First-principles data

formula & space group & case & method & remark & result \\
\hline
cubic TlInPt & F-43m & - & DFT-r2SCAN & - & density of electronic states g(E) within roughly 0.2 eV on either side of the Fermi level 0.439 states/eV per atom; mean Fermi speed 9.320 10⁵ m/s \\
TaNbCN & P3m1 & - & DFT-PBEsol & - & density of electronic states g(E) within roughly 0.2 eV on either side of the Fermi level 0.506 states/eV per atom; mean Fermi speed 3.844 10⁵ m/s \\
orthorhombic Pt$_2$GeSi & Pmn2$_1$ & - & MS2 & - & density of electronic states g(E) within roughly 0.2 eV on either side of the Fermi level 0.229 states/eV per atom \\
trigonal AlTaN$_2$ & P-3m1 & - & PW91 & - & density of electronic states g(E) within roughly 0.2 eV on either side of the Fermi level 0.223 states/eV per atom; mean Fermi speed 5.151 10⁵ m/s \\
hexagonal InS & P6$_3$mc & - & DFT-r2SCAN & doubtful & density of electronic states g(E) within roughly 0.2 eV on either side of the Fermi level 0.363 states/eV per atom \\
Pb2SnHgTe4 & P4/mmm & +1.5% biaxial strain in the (110) plane & DFT-PBEsol & - & density of electronic states g(E) within roughly 0.2 eV on either side of the Fermi level 0.304 states/eV per atom; energy relative to the unstrained structure 4.887 meV atom⁻¹; mean biaxial stress (tension positive) 1.565 GPa \\
trigonal Hg$_2$F & P-3m1 & same cell size and shape as Ag$_2$F & DFT-PBE & - & density of electronic states g(E) within roughly 0.2 eV on either side of the Fermi level 0.311 states/eV per atom; mean Fermi speed 6.970 10⁵ m/s \\
orthorhombic MoWN$_2$ & Pmm2 & under +4.5% shear between [010] and [100] & AM05 & - & density of electronic states g(E) within roughly 0.2 eV on either side of the Fermi level 0.517 states/eV per atom; mean Fermi speed 5.415 10⁵ m/s; energy relative to the unstrained structure 8.813 meV atom⁻¹; shear stress τ 5.958 GPa \\
cubic In$_2$RuLi & Fm-3m & +4.5% (110) biaxial strain, out-of-plane dimension fixed & DFT-r2SCAN & - & density of electronic states g(E) within roughly 0.2 eV on either side of the Fermi level 0.514 states/eV per atom; mean Fermi speed 6.293 10⁵ m/s \\
trigonal Sn$_3$Si$_5$ & P3m1 & same cell size and shape as Ge$_3$Si$_5$ & DFT-PBE & - & density of electronic states g(E) within roughly 0.2 eV on either side of the Fermi level 0.114 states/eV per atom \\
Ge3C & C2/m & +2% biaxial strain in the (010) plane, other dimensions held & DFT-r2SCAN & - & density of electronic states g(E) within roughly 0.2 eV on either side of the Fermi level 0.052 states/eV per atom; energy relative to the unstrained structure 10.58 meV atom⁻¹; mean biaxial stress (tension positive) 4.801 GPa \\
cubic Ag$_2$LiP & Fm-3m & - & DFT-PBEsol & - & density of electronic states g(E) within roughly 0.2 eV on either side of the Fermi level 0.124 states/eV per atom \\
fcc Cu & - & - & DFT-PBE & - & density of electronic states g(E) within roughly 0.2 eV on either side of the Fermi level 0.307 states/eV per atom; mean Fermi speed 10.78 10⁵ m/s \\
monoclinic NiPd$_2$PtSi$_4$ & Pm & +1% equibiaxial strain in (001) & DFT (LDA) & - & density of electronic states g(E) within roughly 0.2 eV on either side of the Fermi level 0.257 states/eV per atom; energy relative to the unstrained structure 1.843 meV atom⁻¹; mean biaxial stress (tension positive) 2.567 GPa \\
tetragonal In$_5$CuNi$_4$ & P4/m & - & WC & - & density of electronic states g(E) within roughly 0.2 eV on either side of the Fermi level 0.372 states/eV per atom \\
trigonal Hf$_2$SSe$_2$Te & P3m1 & under +3.38% shear between [11-20] and [0001] & r²SCAN+D3(BJ) & doubtful & density of electronic states g(E) within roughly 0.2 eV on either side of the Fermi level 0.117 states/eV per atom \\
hexagonal SnCu$_3$ & P6$_3$/mmc & -3% equibiaxial strain in (0001) & DFT (LDA) & - & density of electronic states g(E) within roughly 0.2 eV on either side of the Fermi level 0.262 states/eV per atom; mean biaxial stress (tension positive) -6.736 GPa \\
monoclinic Co$_2$PtSnO$_4$ & C2/m & +1.6% equibiaxial strain in (001) & DFT-PBE & - & density of electronic states g(E) within roughly 0.2 eV on either side of the Fermi level 0.239 states/eV per atom \\
monoclinic MoCrB$_8$ & C2/m & +3% (010) biaxial strain, out-of-plane dimension fixed & DFT-PBEsol & - & density of electronic states g(E) within roughly 0.2 eV on either side of the Fermi level 0.096 states/eV per atom; energy relative to the unstrained structure 34.57 meV atom⁻¹; mean biaxial stress (tension positive) 22.41 GPa \\
hexagonal ZrN & P6$_3$/mmc & same cell size and shape as NbN & WC & - & density of electronic states g(E) within roughly 0.2 eV on either side of the Fermi level 0.331 states/eV per atom; mean Fermi speed 6.224 10⁵ m/s \\
orthorhombic NiFe$_4$ & Fmmm & - & DFT (LDA) & - & density of electronic states g(E) within roughly 0.2 eV on either side of the Fermi level 1.141 states/eV per atom; near-E$_F$ spin polarization 11.32 %; largest atomic spin magnetic moment 2.039 μ_B \\
CaScGa8 & C2/m & +2.25% shear strain between [001] and [010] & DFT-PBEsol & doubtful & density of electronic states g(E) within roughly 0.2 eV on either side of the Fermi level 0.412 states/eV per atom \\
hexagonal Pt$_5$Ca & P6/mmm & -2% equibiaxial strain in (11-20) & DFT (LDA) & - & density of electronic states g(E) within roughly 0.2 eV on either side of the Fermi level 0.544 states/eV per atom \\
cubic Co$_2$ZnGe & Fm-3m & pressure: 8 GPa & DFT-r2SCAN & - & density of electronic states g(E) within roughly 0.2 eV on either side of the Fermi level 0.672 states/eV per atom; mean Fermi speed 2.580 10⁵ m/s \\
WAl2B2 & Imm2 & on the lattice of CrAl2B2 & DFT-PBEsol & doubtful & density of electronic states g(E) within roughly 0.2 eV on either side of the Fermi level 0.094 states/eV per atom \\
cubic CuW & Pm-3m & - & LAK & - & density of electronic states g(E) within roughly 0.2 eV on either side of the Fermi level 0.919 states/eV per atom; mean Fermi speed 4.083 10⁵ m/s \\
monoclinic Bi$_2$Al$_2$Li$_3$ & C2/m & - & DFT-PBEsol & - & density of electronic states g(E) within roughly 0.2 eV on either side of the Fermi level 0.222 states/eV per atom \\
tetragonal SnFeBa$_2$O$_6$ & P4/mmm & - & DFT-PBE & doubtful & density of electronic states g(E) within roughly 0.2 eV on either side of the Fermi level 0.093 states/eV per atom; near-E$_F$ spin polarization 21.99 % \\
HfRuSi & F-43m & at 16 GPa & DFT-r2SCAN & - & density of electronic states g(E) within roughly 0.2 eV on either side of the Fermi level 1.138 states/eV per atom; mean Fermi speed 3.436 10⁵ m/s \\
L21 SnNi$_2$Mn & - & uniaxial [110] strain of +2% & DFT-PBEsol & - & density of electronic states g(E) within roughly 0.2 eV on either side of the Fermi level 0.658 states/eV per atom; mean Fermi speed 4.300 10⁵ m/s; near-E$_F$ spin polarization -27.87 %; largest atomic spin magnetic moment 3.469 μ_B; energy relative to the unstrained structure 1.347 meV atom⁻¹; uniaxial stress (tension positive) 1.979 GPa \\
trigonal PtTiSe$_4$ & P-3m1 & -1% equibiaxial strain in (0001) & DFT (LDA) & - & density of electronic states g(E) within roughly 0.2 eV on either side of the Fermi level 0.286 states/eV per atom \\
hexagonal MoP & P-6m2 & +1.2% equibiaxial strain in (0001) & DFT-PBE & - & density of electronic states g(E) within roughly 0.2 eV on either side of the Fermi level 0.432 states/eV per atom; mean Fermi speed 5.740 10⁵ m/s; energy relative to the unstrained structure 4.845 meV atom⁻¹; mean biaxial stress (tension positive) 4.269 GPa \\